First-principles data

Crystal  Symmetry  Functional  ΔEf [eV atom⁻¹]
trigonal AlIn5P6  P31m  PBE  -0.29
orthorhombic BaO6Pb2Sr  Imm2  LAK  -1.99